First-principles data

RbPrSeS in R3m, #160 | r2SCAN+rVV10 shifted to the HSE06 gap (remark: 4f levels left out) | optical absorption edge at 1 μm⁻¹ (direct transitions only): 3.33 eV | calculated absorption onset relative to the band gap: 0.52 eV | optical absorption edge at 10 μm⁻¹ (direct transitions only): 3.46 eV | direct optical absorption coefficient α at λ = 589 nm: 0.00 per μm | ideal solar cell efficiency η (thickness L = 0.5 μm, direct absorption): 1.7 %
ludlamite (Fe3(PO4)2·4H2O) | r2SCAN+U | compression modulus: 72 GPa
YSc6S8 in Fm-3m | r²SCAN | 11 component of the elastic stiffness tensor in Voigt notation: 207 GPa | 12 component of the elastic stiffness tensor in Voigt notation: 31.5 GPa | 44 component of the elastic stiffness tensor in Voigt notation: 49.1 GPa
Mg2Rh2Ge in P4/mbm | r²SCAN | average interband ε₂ between 800 and 2500 nm: 11
Li4CoH6 in P4/mnc, #128 | r²SCAN | mean Bader atomic volume of lithium: 3.6 Å³ | mean Bader atomic volume of cobalt: 11.8 Å³ | mean Bader atomic volume of hydrogen: 10.8 Å³
Ba6Bi2AsN in P21/c, #14 | r2SCAN+rVV10 | Ba 5p orbital occupancy per atom: 6.0 | VBM-referenced center of mass of the occupied Ba 5p partial DOS: -13.45 eV | Bi 6s orbital occupancy per atom: 1.8 | VBM-referenced center of mass of the occupied Bi 6s partial DOS: -9.65 eV | Bi 6p orbital occupancy per atom: 4.8 | VBM-referenced center of mass of the occupied Bi 6p partial DOS: -1.15 eV
PdAgAl2 in P4/mmm | r²SCAN | ε′(633 nm): -2.2 | optical dielectric constant (imaginary part, 633 nm): 20
Rb8As2Se in Immm | r2SCAN+rVV10 | mean Bader charge on rubidium atoms: 0.69 e | mean Bader charge on arsenic atoms: -2.00 e | mean Bader charge on selenium atoms: -1.54 e
K3Cu2NiF9 in C2, #5 | r2SCAN+U | modulus of the nickel nuclear quadrupole coupling e²Qq/h: 1.76 MHz | highest zero-field quadrupole resonance frequency of the Ni nuclei: 0.906 MHz
LaRu2SnP in P4/nmm, #129 | r²SCAN | width of the hyperbolic frequency range: 0.00 eV | average interband ε₂ between 800 and 2500 nm: 27
AgZn3Ga12 in C2/m, #12 | r²SCAN | unscreened free-electron (Drude) plasma energy: 8.28 eV | smallest principal Drude plasma energy ħω_p: 7.85 eV | energy of the lowest-lying plasmon: 13.48 eV | plasmonic quality factor −ε_1/ε_2 at 633 nm: 1.8 | solar absorptance α_s (opaque): 11 % | T_lum (film thickness 10 nm): 11 %
NaSr2PuO6 in P21/c, #14 | r²SCAN | m_e* along b: 16 m₀ | m_e* (8° from c*): 19 m₀ | effective electron mass at 8° to the a direction: 25 m₀
Pb2Cu(OH)2Cl3 in I41/acd, #142 | HSE06 | calculated direct gap E_g^dir: 3.25 eV | calculated band gap with SOC: 2.89 eV | calculated spin-orbit-corrected direct band-gap energy: 2.89 eV
MgIr2Ga in P4/mmm | r²SCAN | reflectivity (450 nm): 45 % | reflectivity (550 nm): 45 % | reflectivity (633 nm): 41 % | reflectivity (650 nm): 40 %
Ca4Sn2N in I41/amd, #141 | r²SCAN | CIELAB lightness L*: 73 | colour parameter a*: 0.00 | b* coordinate in CIELAB colour space: -2 | chroma in the CIE L*a*b* colour space: 2
KCo3Fe(PO4)3 in Pnnm, #58 | r2SCAN+U | convex hull distance ΔE_hull: 1 meV/atom | D_calc: 3.73 g/cm³
AgTa2F12 in P-1 | r2SCAN+rVV10 | magnetization: 0.056 T
ScMg2 in I4/mmm | r²SCAN | Im ε_inter at ħω = 3 eV: 15 | Im ε_inter at ħω = 5 eV: 2.7
Zr2Pt2AlSb in I-42d, #122 | r²SCAN | Zr–Pt nearest-neighbor distance: 2.66 Å | Pt–Al nearest-neighbor distance: 2.69 Å | Pt–Sb nearest-neighbor distance: 2.77 Å
ScPaTi2O8 in I-4, #82 | r²SCAN | effective hole mass parallel to the ab plane: 1.8 m₀ | m_h* along c: 1.2 m₀
CaCuAuSi2 in I-4m2, #119 | r²SCAN | total DOS at the Fermi energy calculated with SOC: 0.27 per eV per atom
La3Cu2Zn2As4 in P-3m1, #164 | r²SCAN | mean atomic volume: 22 Å3/atom
MgTi6Pd12 in R-3 | r²SCAN | mean Bader atomic volume of magnesium: 5.5 Å³ | mean Bader atomic volume of titanium: 10.4 Å³ | mean Bader atomic volume of palladium: 18.5 Å³
Sc3RuRh2Al3 in P-62m, #189 | r²SCAN | Al 3p orbital occupancy per atom: 2.2 | centroid of the occupied Al 3p PDOS (E_F = 0): -2.91 eV
Hf2FePt9 in P4/mmm | r²SCAN | total DOS at the Fermi energy calculated with SOC: 0.36 per eV per atom | cohesive energy with SOC: 6.09 eV atom⁻¹
I2Cl in C2, #5 | r2SCAN+rVV10 | mean atomic volume: 37 Å3/atom
Ba2YbInSe5 in Cmc21, #36 | r2SCAN+rVV10 | Yb spin moment magnitude (with SOC): 0.59 μB
Rb2TlNp2O7 in P-1, #2 | r2SCAN+U | electric field gradient V_zz at Tl: -1.54 ×10²¹ V/m² | asymmetry parameter of the electric field gradient at Tl: 0.13
ZrNi5Al4 in P4/mmm, #123 | r²SCAN | reflectivity (450 nm): 44 % | reflectivity (550 nm): 40 % | reflectivity (633 nm): 45 % | reflectivity (650 nm): 46 %
ZnAl3 in Pm-3m, #221 | r²SCAN | CIELAB lightness L*: 94 | colour parameter a*: -2 | b* coordinate in CIELAB colour space: -2 | chroma in the CIE L*a*b* colour space: 2
Sc3Mg3PtAu2 in P-62m | r²SCAN | unscreened free-electron (Drude) plasma energy: 3.54 eV | smallest principal Drude plasma energy ħω_p: 2.60 eV | energy of the lowest-lying plasmon: 4.29 eV | width Δ(ħω) of the transparency band above the plasmon: 0.00 eV | plasmonic quality factor −ε_1/ε_2 at 633 nm: 0.58 | solar absorptance α_s (opaque): 38 %
BaGa2Si2O8 in P21/c, #14 | r²SCAN | electron effective mass m_n* (density of states): 0.47 m₀ | conduction band effective density of states N_c at room temperature: 8e+18 cm^-3 | spacing of the two lowest CBs: 1.53 eV | m_h*: 20 m₀ | hole DOS effective mass: 18 m₀ | hole effective density of states (Nv) at room temperature: 1.9e+21 cm^-3